Computed values

Within DD-PBE0 on HSE06 geometries, the scandium–niobium complex (ScZr–NbZr) in monoclinic ZrO$_2$ (P2$_1$/c) (charge +1, spin 1/2, about C1 symmetry, nucleus: Zr with 7 O at 2.06 to 2.26 Å, 2.26 Å from the atom with the most spin) (remark: a lower, rearranged state exists; the isotropic part lacks core polarization) is found to have a b(⁹¹Zr) (axial hf coupling, A∥ = a + 2b) of 0.41 MHz.